Simulation summary

Compound, System, Functional, Remark, Result
gas-phase dissociation SiMe2(nPr) → SiMe(nPr) + CH3, -, CCSD(T)//ωB97X-D3(BJ), not checked against measurements, energy required to break the bond at T = 0 K 2.63 eV
"near-interfacial V_O in an amorphous HfO2/In3GaZn2O8 bilayer, both layers amorphous", "2.0 Å into the amorphous In3GaZn2O8 from interface 2, total charge 0, reaction: the O vacancy + H2 → 2 H on its cations", r²SCAN, "one path at one site in one model; the reactants have a lower arrangement; only H's modes are counted, with one too many at the saddle; not checked against measurements", "vibrational zero-point term in the forward activation barrier for ¹H -0.004 eV; zero-point energy of the transition state minus that of the reactant state, with deuterium -0.003 eV; zero-point shift of the backward barrier, protium -0.004 eV; change in reverse barrier height due to zero-point energy, D case -0.003 eV; zero-point energy of the products minus that of the reactants, with hydrogen 0.000 eV; ΔE_ZPE (reaction, D) 0.000 eV"
"t-HfO2 (112) slab in vacuum (P42/nmc, 5 cation layers)", "indexed with a = 3.6 Å, b = 3.6 Å, c = 5.2 Å, no adsorbates, symmetry imposed", one-shot HSE06 on r2SCAN+rVV10 orbitals and geometries, not checked against measurements, parent-crystal ΔE vs. bulk monoclinic (P21/c) 155.5 meV per cation
bare C54-phase TiSi2(001), "reaction Mo(cht)(CO)3 → C10H7MoO3* + H* (by C-H scission; Mo(cht)(CO)3 = tricarbonyl(cycloheptatriene)molybdenum), 1.57 nm² surface unit cell, gas-phase pressure of 10 Pa", transition-state theory on r2SCAN+rVV10, "this method missed its lab check on sticking probabilities; a lower path may exist; a lower, reacted state exists; includes a rearrangement of the surface; other bonds change too; the adsorbed molecule has a nearly broken bond; the slab has a lower form", "activation energy for reaction out of the adsorbed state from the Arrhenius equation at 250 °C 0.96 eV; log10 of the forward prefactor in s⁻¹ at 250 °C, with the adsorbed state as the initial state 10.6; log10 of the rate constant from the adsorbed state in s⁻¹ at 250 °C 1.3"
an isolated pair of neutral N and Sr atoms, "lowest electronic state found, positive if the Sr end is positive", scalar-relativistic r2SCAN, -, dipole moment μ at an interatomic distance of 0.15 Å 0.41 D; dipole moment μ at an interatomic distance of 0.2 Å 0.30 D; dipole moment μ at an interatomic distance of 0.25 Å -1.21 D; dipole moment μ at an interatomic distance of 0.3 Å 0.02 D; dipole moment μ at an interatomic distance of 0.35 Å 0.14 D; dipole moment μ at an interatomic distance of 0.4 Å -0.28 D
amorphous TiO2 with 4.1 OH/nm², "trimethoxy(propyl)silane adsorbed, surface cell area 1.46 nm²", rev-vdW-DF2//r2SCAN+rVV10, not checked against measurements; one patch of a glass that a learned potential made, "adsorption energy for molecular (undissociated) adsorption, negative if favourable -1.17 eV"
amorphous In-Ga-Zn oxide (In:Ga:Zn = 2:2:1), "Ga atom (neighbours O at 1.84, 1.92, 1.95, 2.02 and 2.17 Å; nearest metal Zn at 3.08 Å; 2.49 Å from the defect) at interstitial H (charge +1; as a hydroxyl; nearest metals Ga at 2.5 Å, Zn at 2.6 Å, In at 2.8 Å, In at 2.8 Å and In at 3.0 Å)", r²SCAN, "such values missed their lab check; a learned potential made the glass; the sign means little, as η is near 1", ⁷¹Ga C_Q -16.3 MHz; asymmetry η_Q of the quadrupole coupling tensor 0.99
CH3CHC(ads) on the mixed Sc–Si termination of ScSi(010) (unit cell edges c < a < b), -, r2SCAN+rVV10//rev-vdW-DF2, the same calculation in rev-vdW-DF2 missed its lab check, formation energy relative to CH4(g) and H2(g) 3.21 eV